When rhombohedral Ca2BiI [No. 166] is calculated with r2SCAN+rVV10, the frequency of ²⁰⁹Bi's highest NQR line is 19.3 MHz.